Computed values

hybrid DFT (HSE06) gives S on O's site next to interstitial O in β-Ga2O3 (space group C2/m) (in its lowest form at each charge) (remark: not checked against measurements) a formation energy relative to the unstrained crystal at -1.5% hydrostatic volume strain, defect charge 0 of 344 meV, a formation energy relative to the unstrained crystal at +1.5% hydrostatic volume strain, defect charge 0 of -332 meV, a formation enthalpy change of the defect in charge state 0 with -2% equibiaxial strain in the (001) plane of 487 meV, a formation enthalpy change of the defect in charge state 0 with +2% equibiaxial strain in the (001) plane of -439 meV, a formation energy relative to the unstrained crystal at -1% strain under [100] uniaxial stress, defect charge 0 of 36 meV and a formation energy relative to the unstrained crystal at +1% strain under [100] uniaxial stress, defect charge 0 of -27 meV. DD-PBE0 on HSE06 geometries gives a La_{Hf}-H_{i} pair in ordered Hf0.5Zr0.5O2 (space group No. 7) (polar orthorhombic phase, Hf and Zr in alternate (001) planes, charge -1, spin 1/2, about C1 symmetry, nucleus: O with 1 H at 1.02 Å, 1 Hf at 2.09 Å, 1 Zr at 2.22 Å and 1 La at 2.48 Å, 3.51 Å from the atom with the most spin) (remark: this charge is never the stable one) a ¹⁷O hyperfine coupling (A_xx + A_yy + A_zz)/3 of -73.9 MHz, an anisotropic part b of the ¹⁷O hyperfine interaction (A∥ = a_iso + 2b) of -11.5 MHz, an electric quadrupole interaction constant eQV_zz/h of O-17 of -6.30 MHz and an integrated spin magnetization in the atom's Voronoi volume of 0.070 electrons. DFT (r2SCAN) predicts that In-for-As substitution near the interface of HfO2 with In-terminated InAs(001) (8.2 Å into the InAs from interface 1, the upper cation-terminated (001) face of InAs against HfO2, at a site bonded to 4 In, Fermi level at the VBM of InAs, against tetragonal In and grey As) (remark: one site in one model; not checked against measurements) has a formation energy of the defect with charge q = +1 of 2.33 eV, a formation energy of the defect with charge q = 0 of 2.39 eV, a formation energy of the defect with charge q = -1 of 2.76 eV and a formation energy of the defect with charge q = -2 of 3.46 eV. hybrid DFT (HSE06) gives a Ga_{Si}-Cu_{i} pair in alpha-quartz SiO2 (space group No. 154) (charge -1, spin 1/2, about C1 symmetry, nucleus: O with 1 Si at 1.60 Å, 1 Ga at 1.85 Å and 1 Cu at 1.96 Å, 1.96 Å from the atom with the most spin) (remark: this charge is never the stable one; the sign means little, as η is near 1) an electric quadrupole interaction constant eQV_zz/h of O-17 of -4.17 MHz and a quadrupole asymmetry parameter of 0.91. ωB97X-D3(BJ) gives gaseous Ir(SiH2Cl)(acac)Cl (acac: acetylacetonate) (remark: a species has a lower, rearranged form) a permanent dipole moment of 6.45 D. r²SCAN+rVV10 on rescaled rev-vdW-DF2 geometries predicts that one substitutional antimony atom on the titanium sublattice 4.6 Å beneath the Si/Ti-terminated (131) facet of TiSi2 in the C54 structure (a < b < c setting) (remark: the same calculation in rev-vdW-DF2 missed its lab check on pure metals) has an energy change on replacing one titanium atom with antimony drawn from gaseous SbH3 less 3/2 H2, the removed atom going to solid titanium of 3.57 eV. LAK on r²SCAN geometries gives an O atom (bonded to 4 Zn; 3.24 Å from the defect) at an O vacancy (charge +2; the missing O was bonded to 1 Ga and 3 Zn; nearest metals Zn at 2.2 Å, Zn at 2.4 Å, Zn at 2.8 Å, Ga at 2.9 Å and Ga at 3.1 Å) in amorphous ternary oxide containing gallium and zinc in a mole ratio of 1 to 5 (remark: such values missed their lab check; a learned potential made the glass; includes a lasting rearrangement of the glass) a ¹⁷O NMR quadrupolar coupling parameter C_Q of 1.65 MHz. rev-vdW-DF2 gives 1T-SnS2 (monolayer, free-standing), defect: Al adatom (remark: the adatom has sunk in, nearly as a split interstitial; such values missed their lab check) a transition level ε(2+/+) measured from the VBM of -0.43 eV, a transition level ε(2+/+) measured down from the CBM of 1.91 eV and a charge-state transition energy E(+2/+1) on the absolute vacuum scale of -7.37 eV. r²SCAN on HSE06 geometries predicts that Ga on Mg's site next to Ti on Mg's site in MgO (space group Fm-3m) (charge 0, spin 1/2, about C2v symmetry, nucleus: O with 4 Mg at 1.90 to 2.15 Å and 1 Ti at 2.05 Å, 2.05 Å from the atom with the most spin, mean of 2 alike) (remark: this charge is never the stable one; in a test radical the isotropic part was over 25% off the all-electron value) has a ¹⁷O hyperfine coupling (A_xx + A_yy + A_zz)/3 of 15.8 MHz and an anisotropic part b of the ¹⁷O hyperfine interaction (A∥ = a_iso + 2b) of 3.21 MHz. RPBE//rev-vdW-DF2 predicts that the reaction Cu(hfac)(vtms)(g) + 11/6 [AlH(CH3)2]3(g) → CuAl2(s) + AlH2(hfac)(g) + 5/2 Al(CH3)3(g) + vtms(g) + 7/2 CH4(g) (hfac: hexafluoroacetylacetonate, vtms: vinyltrimethylsilane, SiC5H12) (remark: this method missed its lab check, putting depositions too far uphill) has an electronic energy of reaction of -2.23 eV, a Gibbs free energy change at 200 °C for gaseous reactants and products each at 1 bar of -5.54 eV, a Gibbs free energy change at 300 °C for gaseous reactants and products each at 1 bar of -6.22 eV and a Gibbs free energy change at 400 °C for gaseous reactants and products each at 1 bar of -6.88 eV. DFT (r2SCAN) predicts that an In atom (bonded to 6 O at 2.16 to 2.50 Å) in amorphous In-Ga-Zn-O (In:Ga:Zn = 1:2:1) (melt-quench model no. 7, without defects) (remark: such values missed their lab check, which had only other elements; a learned potential made the glass) has a ¹¹⁵In nuclear quadrupole coupling constant (C_Q) of 124 MHz and a η (EFG) of 0.38. rev-vdW-DF2 gives Ni(CH2CHCH2)Cp adsorbed on Ni/Si-terminated NiSi(111) precovered with 1.7 CH2CHCH2 per nm² (simulation cell of 1.16 nm² in the surface plane) (remark: this method missed its lab check on clean surfaces) an E_f vs. gas-phase Ni(CH2CHCH2)Cp of -1.86 eV. rev-vdW-DF2//r²SCAN+rVV10 gives 1.6 S-for-O substitutions per nm² on initially bare anatase TiO2(001) (lateral cell area of 1.28 nm²) (remark: the starting surface has a lower form) an E_vac(modified) − E_vac(unmodified), each relative to the potential deep in the slab of 0.61 eV. PBEsol on r²SCAN+rVV10 geometries gives a rutile TiO2 supercell (16 formula units) with 2 Al and 1 Mo substituting for Ti atoms (most stable ordering identified (Cm), optimized at zero stress, undistorted rutile axes labeled so that a ≤ b) (remark: not checked against measurements) a mean Ti Born charge Z* parallel to a of 5.88 e, an average Z*_bb(Ti) of 5.88 e, a mean Ti Born charge Z* parallel to the c axis of 7.37 e, a mean Al Born charge Z* parallel to a of 3.81 e, an average Z*_bb(Al) of 3.81 e and a mean Al Born charge Z* parallel to the c axis of 3.64 e. r²SCAN on r²SCAN+rVV10 geometries predicts that a Si atom (bonded to 3 H and Si; 1.5 Å above the adsorbate-free surface's top heavy atom) of intact adsorbed Si2H6 on fluorinated m-HfO2(-111) at a coverage of 18.3 F atoms nm⁻² (areal coverage of 0.76 per square nanometer) (remark: the surface is metastable, as it has a lower form) has a Si Bader charge (ground state) of 1.67 e, a Bader charge on core-ionised Si, counting the hole's positive charge of 0.91 e and an increase in the adsorbate's Bader electron population with the core hole (an overestimate of the charge transfer) of 0.10. r²SCAN+rVV10 predicts that Zn5 cluster adsorbed on clean ZrN(100) (lowest-energy flat-lying configuration) has a min. d(Zn–Zn), intracluster of 2.52 Å, a distance to the nearest surface N atom of 2.19 Å, a total Bader charge of the cluster of -1.27 e, a net Hirshfeld spin moment of the cluster of 0.0 μ_B and an adhesion energy relative to the free cluster frozen in its supported geometry (positive = bound) of 5.48 eV. RPBE gives the rearranged defect that started as N on the Au site in intermetallic AuAl (space group No. 11) (started at Au 2e, first neighbor Al at 2.59 Å, monoclinic angle 92°) (remark: not checked against measurements; a lower pair with a displaced host atom isn't counted; a host atom left its site as it relaxed) a formation energy above that of the most favorable N site, at the Au-rich extreme where the formation energy of a native defect falls to zero of 0.08 eV, a formation energy above that of the most favorable N site, at the Al-rich extreme where the formation energy of a native defect falls to zero of 0.08 eV and a defect formation energy relative to the lowest-energy N site, with chemical potentials halfway between their extremes of 0.08 eV. r²SCAN+rVV10 predicts that the band of the Si-O stretch of OH bonded to Si (one mode per cell) on silicon (111) surface terminated with one OH group per outermost atom (lateral cell size 1.2 nm²) (remark: an idealized termination) has an average bond length for the stretching mode of 1.672 Å and a Cartesian harmonic force constant k coupling the two atoms along their bond of 22.8 eV/Å². DFT-PBEsol gives polar orthorhombic (Pca21) ZrO2 with Ta on 6.25% of the cation sites and N on 3.12% of the anion sites (stress-free, one quasi-random Zr30Ta2O62N2 cell, uniform polarization reversal with the polar and spacer layers swapping roles) (remark: not checked against measurements) a relative energy of the reversed state (initial state = 0, dopants not redistributed) of 12.6 meV per formula unit and a ½ΔP on switching, c-axis component of 55.1 μC/cm2. LAK ΔSCF on r²SCAN geometries gives a Zn atom (with a share of the trapped electrons; neighbours O at 1.98 and 2.19 Å; H at 1.70 Å; nearest metal Ga at 2.51 Å; 1.42 Å from the defect) at an O vacancy with one H 2.1 Å away (charge -1; as H on metal; the missing O was bonded to 1 Ga and 2 Zn; the metals nearest to the vacant site are Zn at 1.4 Å, Ga at 1.6 Å, Zn at 2.8 Å, Zn at 3.4 Å and Zn at 3.6 Å) in InGaZnO4 in the amorphous state (remark: not checked against measurements; a learned potential made the glass; metals trap two of the electrons, and in HSE06 such forms are almost never as stable as charge +1; without the cell's charged background, about 0.2 eV higher per unit of positive charge) a Zn 2p XPS binding energy shift vs. the mean over Zn atoms in the defect-free film of -0.14 eV. LAK with a full core hole on r²SCAN geometries predicts that the mean spectrum of 8 random O atoms in amorphous ternary oxide containing indium and gallium in a mole ratio of 2 to 1 (quenched structure 1, no defects, broadening of 1 eV, energy axis shifted so the ZnO peak matches experiment) (remark: not checked against measurements; a learned potential made the glass) has an O K-edge σ_abs at peak 1 of 3 of 0.89 Mb, an O K-edge XAS intensity at the top of peak 2 of 3 (as a cross section) of 0.81 Mb and an O K-edge XANES intensity at the top of peak 3 of 3 (as a cross section) of 0.36 Mb. DFT (r2SCAN) predicts that a Ga atom (bonded to 5 O; 3.07 Å from the defect) at an O vacancy holding two H (charge +2; as one H on metal and a hydroxyl; the missing O was bonded to 4 Zn; nearest metals Zn at 1.8 Å, Zn at 1.9 Å, Zn at 2.1 Å, Zn at 2.4 Å and Zn at 3.4 Å) in amorphous ternary oxide containing gallium and zinc in a mole ratio of 1 to 2 (remark: such values missed their lab check; a learned potential made the glass; the sign means little, as η is near 1) has a ⁷¹Ga C_Q of 20.9 MHz and a η (EFG) of 0.96. HSE06 on r²SCAN+rVV10 geometries predicts that 2H-stacked MoS2 (P63/mmc) in which carbon substitutes for 2.08% of the sulfur atoms (impurity density 7.7×10²⁰ cm⁻³) (bulk layered structure, periodically repeated neutral impurities, r2SCAN+rVV10 lattice of the pure host, spin-orbit coupling not included) (remark: not checked against measurements) has a shift with doping of the lowest-lying state of the split conduction band minimum (CBM) of 0.029 eV, an unfolding weight of the lowest-energy CBM sublevel of 64 %, a doping-induced shift of the second-lowest level of the split conduction band edge of 0.102 eV, a CB-edge spectral weight in the 2nd-lowest split level of 18 %, a change in energy on doping of the third-lowest component of the split conduction band edge of 0.342 eV and a spectral weight of the third-lowest CBM-derived level of 8 %. DD-PBE0 on HSE06 geometries predicts that Zn_{La} in hexagonal La2O3 (space group No. 164) (charge 0, spin 1/2, about Cs symmetry, nucleus: O with 4 La at 2.38 to 2.46 Å, 2.97 Å from the atom with the most spin, mean of 2 alike) (remark: a lower, rearranged state exists) has a ¹⁷O hyperfine coupling (A_xx + A_yy + A_zz)/3 of -2.26 MHz, an anisotropic part b of the ¹⁷O hyperfine interaction (A∥ = a_iso + 2b) of -3.87 MHz, an electric quadrupole interaction constant eQV_zz/h of O-17 of -0.69 MHz and an integrated spin magnetization in the atom's Voronoi volume of 0.020 electrons.